Calculated properties

cubic AlAs
functional: perturbation theory (r²SCAN)
ε_∞ (AMSET input): 8.2